crystal, symmetry, case, method, remark, result
GaMgF5, C2221, "substitutional S impurity at the F site (S_F), site 4a at 0.66 0 0, in the growth that favours it most", r2SCAN with HSE06 band edges, further charges may be stable, formation energy with the Fermi level at midgap 2.24 eV
U2PtC2, I4/mmm, "(110) surface, ending in U2PtC2 over U2PtC2", r²SCAN, -, isotropic part of the surface stress tensor (positive for tension) 1.7 N/m
LiMg2RuH7, P63/mmc, interstitial Li, r2SCAN with HSE06 band edges, -, unpaired electron number in the q = +1 state 0.00; unpaired electron number in the q = 0 state 1
wurtzite BeO, P63mc, "interstitial W (W_i) diffusion, charge state +2, unpaired electrons: 2", r²SCAN, -, migration barrier within the (0 0 1) plane 1.53 eV; three-dimensional diffusion barrier (upper limit) 1.84 eV
GaZnLa3Se7, P63, La on the Ga site (La_Ga), r2SCAN+rVV10 with HSE06 band edges, -, unpaired electron number in the q = +1 state 1; unpaired electron number in the q = 0 state 0.00; unpaired electron number in the q = -2 state 0.00
Y4C7, P21/c, H interstitial (H_i), HSE06, -, trap level Et − Ev (+/0) 1.17 eV; trap depth Ec − Et (+/0) 0.01 eV
LaVO4, P21/c, V vacancy, r2SCAN with HSE06 band edges, -, no-phonon line energy for hole trapping by the defect in charge state -2 2.77 eV; Franck–Condon shift for hole capture at charge -2 2.27 eV
2H-MoS2, P63/mmc, S on the Mo site (S_Mo), HSE06, "The perfect crystal gains by a distortion that a defect or a carrier set off in another calculation, so it is probably unstable at 0 K, and these numbers are for the undistorted form", "no-phonon line energy for hole trapping by the defect in charge state -1 0.81 eV; Franck–Condon shift for hole capture at charge -1 0.04 eV; Eem (radiative h⁺ capture, initial charge -1) 0.77 eV; emission FWHM at 300 K for hole capture in charge state -1 0.11 eV"
Cd3MgTe4, P-43m, substitutional In impurity at the Cd site (In_Cd), r2SCAN+rVV10 with HSE06 band edges, further charges may be stable, unpaired electron number in the q = +1 state 0.00; unpaired electron number in the q = 0 state 1
Co4Ir5, Immm, "(011) surface, ending in CoIr2 over Co2Ir", r²SCAN, -, isotropic part of the surface stress tensor (positive for tension) 3.2 N/m
Ta2Tl4S11(0 1 0) surface, P-1, "outermost layer S, subsurface Tl (out of TlS), S, S, S (out of TlS), Ta and S, from the bulk band edges", HSE06, -, electron affinity χ 3.20 eV
PtS2, R-3m, vacant Pt site (Va_Pt), r2SCAN+rVV10 with HSE06 band edges, -, zero-phonon line for electron capture in charge state +1 1.55 eV; lattice relaxation energy for electron capture by the +1 charge state 0.17 eV; peak emission energy Eem for electron capture at charge +1 (if radiative) 1.39 eV; emission bandwidth at 300 K for electron capture by a center of charge +1 0.22 eV
BiB3O6, Pca21, "interstitial O, in the growth that favours it most", r2SCAN with HSE06 band edges, -, formation energy with the Fermi level at midgap 4.20 eV
Pd2GdSi(0 1 0) surface, Pnma, "outermost layer Pd, subsurface GdSi", r²SCAN, -, E_vac − EF 3.89 eV
Ca2BiVO6, Cmc21, "(110) surface, ending in O over CaO, from the bulk band edges", r²SCAN, -, ionization energy 5.47 eV
monoclinic Ga2O3, -, S–C defect pair (S_O–C_O), r²SCAN, C_O–S_O(+6) may not be converged; the host may rearrange around C_O–S_O(+6), metastable trap level Et − Ev (6+/5+) 0.92 eV